Compound; Symmetry; Method; Density of states within about 0.2 eV of the Fermi level [states/eV per atom]; Drude plasma energy (mean over directions) [eV]; Drude plasma energy (in the basal plane) [eV]; Drude plasma energy (along c) [eV]; Resistivity times mean free path, ρλ (mean over directions) [10⁻¹⁶ Ω m²]; Resistivity times mean free path, ρλ (in the basal plane) [10⁻¹⁶ Ω m²]
ZrTa2C3; P-3m1, no. 164; GGA-PBEsol; 0.287; 6.271; 6.226; 6.361; 9.991; 10.10